DFT results

Compound, Space group, System, Method, Remark, Substitutional energy [eV]
Mn₃SnGe₂, P6/mmm, "substitutional lead impurity at the tin site, 1 in 6", LDA, doubtful: it includes the strain energy of another functional's geometry, 0.79
LaRhSn₅, P4/mmm, "substitutional antimony impurity at the tin site (11-fold site), 1 in 20", GGA-PBEsol, -, 0.29
MgHfNiCu, F4̄3m, "substitutional cadmium impurity at the copper site, 1 in 8", GGA-PBEsol, -, 0.59
Cu₄In₃Sn, Pmm2, "substitutional gallium impurity at the indium site (site 2 of 3), 1 in 12", r²SCAN+SOC, doubtful: it includes the strain energy of another functional's geometry, 0.13
SnGe3Si6, I-4m2, "B substituting for Si (next to 2 Ge and 2 Si), 1 in 30", r²SCAN, doubtful, 0.85
TaSn₃S₇Se, P3m1, "substitutional antimony impurity at the tantalum site, 1 in 4", rVV10, -, 1.35
Co4Si5, P21/m, "Mn substituting for Co (site 2 of 4), 1 in 16", r²SCAN, -, 0.46
Sr2AlNbO6, Fm-3m, "Pt substituting for Nb, 1 in 4", TM, doubtful: it includes the strain energy of another functional's geometry, 9.29
InGa₃Al₂As₆, C2, "substitutional thallium impurity at the gallium site (site 1 of 2), 1 in 12", rev-vdW-DF2, doubtful: it includes the strain energy of another functional's geometry, 1.12
D022 VAl3, I4/mmm, "Y substituting for V, 1 in 9", HSE, -, 1.70
YPd₂Al, P6₃/mmc, "substitutional silicon impurity at the aluminum site, 1 in 8", GGA-PBEsol, -, 0.06
CuAl2-type FeGe₂, -, "substitutional scandium impurity at the germanium site, 1 in 16", r²SCAN+rVV10, -, -1.48